Calculated properties

RPBE//r²SCAN+rVV10 gives the etch step *Al + *OH + HCl(g) → *Al-Cl + H2O(g) (HCl turning OH into H2O; once the site has reacted with 1 HCl) on bare alpha-Al2O3(0001) (periodic surface cell, 1.37 nm² in area) (remark: not checked against measurements) an adsorption energy before reaction (negative if bound) of -0.44 eV, a reaction energy (from the separated reactants to the separated products) of -0.17 eV, a reaction energy (from the separated reactants to the adsorbed products, before desorption) of -0.81 eV and a desorption energy of the gaseous product of 0.64 eV.
B2GP-PLYP-D3(BJ)//ωB97X-D3(BJ) predicts that the gas-phase dissociation HfCl3(StBu) → HfCl3 + StBu (remark: not checked against measurements) has a bond dissociation energy at 0 K of 4.09 eV.
r²SCAN+rVV10 predicts that polar orthorhombic (Pca21) HfO2 with Lu on 12.5% of the cation sites and Ta on 12.5% of the cation sites (stress-free, one quasi-random Hf24Lu4Ta4O64 cell) has a volume per cation site of 33.24 Å³ and a mean polar displacement of the anions from their fluorite sites of 0.287 Å.
r²SCAN+rVV10 gives one Ne atom on free-standing monolayer 1H-MoS2 with O in place of one S of the upper face (translocation transition state) (remark: bonds of the sheet break open; new bonds form within the sheet) a computed gap between the filled and empty levels at Γ (in a periodic sheet of 81 atoms) of 0.49 eV.
HSE06 gives an O vacancy near the interface of Al2O3 on cation-terminated In0.5Ga0.5As(001) (5.8 Å into the amorphous Al2O3 from interface 2, the lower cation-terminated (001) face of In0.5Ga0.5As against Al2O3, at a site bonded to 3 Al) (remark: one site in one model; a metastable level; not converged with the cell's size; this method missed its lab check) a transition level above valence band of In0.5Ga0.5As (+1/0) of 0.49 eV, a transition level below conduction band of In0.5Ga0.5As (+1/0) of 0.03 eV, a transition level above valence band of amorphous Al2O3 (+1/0) of 2.67 eV and a transition level below conduction band of amorphous Al2O3 (+1/0) of 2.77 eV.
scalar-relativistic ωB97M-V predicts that the Cd–Ir pair (neutral atoms, isolated) (lowest electronic state found, head-on collision, vs. center-of-mass energy) (remark: not checked against measurements; lacks spin-orbit coupling, which matters here) has a distance of closest approach (at 1 eV) of 2.135 Å, a distance of closest approach (at 3 eV) of 1.987 Å, a distance of closest approach (at 10 eV) of 1.770 Å, a distance of closest approach (at 30 eV) of 1.521 Å and a distance of closest approach (at 100 eV) of 1.238 Å.
PBE0-D3(BJ) gives the gas-phase reaction MgCpH → MgCp + H (remark: not checked against measurements) a bond dissociation enthalpy at 298 K of 280.7 kJ/mol and a reaction entropy at 298 K and 1 bar of 110 J/(mol K).
r²SCAN+rVV10 predicts that Ta(NtBu)(NMe2)3 adsorbed on bare Cu(111) (associative (non-dissociative) adsorption at 0.67 nm⁻²) has a deformation energy of the surface of 0.27 eV, a deformation energy of the adsorbate of 2.30 eV, an interaction energy of the deformed adsorbate and surface of -4.56 eV and a nonlocal dispersion term of the adsorption energy of -1.26 eV.
RPBE ΔSCF on r²SCAN+rVV10 geometries predicts that a surface Co atom (bonded to 9 Co, and to C of the adsorbate; level with the adsorbate-free surface's top heavy atom; one of 6 alike) beside reacted GaMe3 (split into CH3Ga (on Co) and 2 × CH3 (on Co)) on bare Co(0001) (coverage 1.19 per nm²) (remark: its lab check passed, but had no case like this; its calibration, in a metal, may not carry over; other products may be lower; about the mean of a spin-split line) has a core-level Co 2p3/2 binding energy (from the Fermi level, calibrated to one measured line) of 778.15 eV.
ωB97M-V//ωB97X-D3(BJ) gives the vapor-phase elimination of atomic F from OsF6 to give OsF5 (remark: not checked against measurements) a bond dissociation energy at 0 K of 3.26 eV.
CCSD(T)//ωB97X-D3(BJ) predicts that the gas-phase dissociative electron attachment e⁻ + MgBr(NH2) → MgBr + NH2⁻ (remark: not checked against measurements) has a thermochemical threshold energy at 0 K of 2.85 eV.
PW6B95-D3(BJ)//ωB97X-D3(BJ) (ωB97X-V for some structures) gives the reactant complex of the gas-phase reaction Ru(cymene) + Si(NH2)4 → RuH(NHSi(NH2)3)(cymene) (triplet; second reactant: a molecular model of an amino group; surface modeled: silicon nitride; cymene: p-cymene) (remark: not checked against measurements) an enthalpy at 298 K relative to the separated reactants of -107.8 kJ/mol.
r²SCAN+rVV10 gives TaF5 on hydroxylated α-quartz SiO2(0001) with 9.7 geminal (Q2) silanols per nm² (associative (non-dissociative) adsorption at 0.70 nm⁻²) a deformation energy of the surface of 0.44 eV, a deformation energy of the adsorbate of 0.43 eV, an interaction energy of the deformed adsorbate and surface of -2.12 eV, a nonlocal dispersion term of the adsorption energy of -0.26 eV, a zero-point energy change on adsorption of 0.02 eV and a highest harmonic wavenumber of the adsorbate of 739 cm-1.
r²SCAN+rVV10 predicts that hydroxylated monoclinic HfO2(-111), with 2.3 terminal OH and 2.3 bridging OH per nm², after adsorbing 3.1 HCl per nm² (1.31 nm² cell) (remark: a rebuilt layer, which a real surface needn't reach) has a mean Bader charge before the modification (surface Hf bonded to 1 Cl of the added atoms) of 2.71 e, a mean Bader charge after the modification (surface Hf bonded to 1 Cl of the added atoms) of 2.71 e, a mean length of the intact back bonds to O before the modification (surface Hf bonded to 1 Cl of the added atoms) of 2.115 Å and a mean length of the intact back bonds to O after the modification (surface Hf bonded to 1 Cl of the added atoms) of 2.127 Å.
binary-encounter-Bethe (BEB) theory on Hartree-Fock orbitals with an ωB97M-V threshold gives gaseous SnEt4 (name: tetraethyltin) (remark: not checked against measurements) a total electron-impact ionization cross section at 10 eV of 0.661 Å², a total electron-impact ionization cross section at 12 eV of 1.83 Å², a total electron-impact ionization cross section at 15 eV of 4.21 Å², a total electron-impact ionization cross section at 20 eV of 10.3 Å², a total electron-impact ionization cross section at 30 eV of 19.0 Å² and a total electron-impact ionization cross section at 50 eV of 25.9 Å².
transition-state theory on r²SCAN+rVV10 (no better than guessing on published processes) predicts that the initial uptake of bis(cyclopentadienyl)ruthenium with no inhibitor on TiN(111), with a full layer of O in the places of the next N, and H on one O in three versus amorphous SiO2 with 4.1 OH per nm² (precursor at 10 Pa) (remark: this method missed its lab check on sticking probabilities; first steps on ideal surfaces, not a film's selectivity; one patch of a glass that a learned potential made; the slab has a lower form; this approach missed its lab check on selectivity; uptake on oxidised TiN may be too low) has a log10 of the uptake rate on oxidised TiN over that on SiO2 (150 °C) of -3.5, a log10 of the uptake rate on oxidised TiN over that on SiO2 (250 °C) of -3.6 and a log10 of the uptake rate on oxidised TiN over that on SiO2 (350 °C) of -3.7.